NbWIr2 [Pmmm] | PBEsol | Poisson's ratio (Hill): 0.287 | longitudinal sound velocity vl (polycrystalline): 5.415 km/s | transverse sound velocity vt of the polycrystalline aggregate: 2.959 km/s | θD^el: 397.3 K
AlMo2 [Fmmm] | PBEsol | Poisson's ratio (Hill): 0.310 | longitudinal sound velocity vl (polycrystalline): 6.436 km/s | transverse sound velocity vt of the polycrystalline aggregate: 3.380 km/s | θD^el: 454.9 K
InY2La [Pmm2] | PBEsol | Poisson's ratio (Hill): 0.283 | longitudinal sound velocity vl (polycrystalline): 3.481 km/s | transverse sound velocity vt of the polycrystalline aggregate: 1.914 km/s | θD^el: 206.3 K
germanium diarsenide [Pa-3] | r2SCAN | Poisson's ratio (Hill): 0.268 | longitudinal sound velocity vl (polycrystalline): 4.446 km/s | transverse sound velocity vt of the polycrystalline aggregate: 2.504 km/s | θD^el: 301.9 K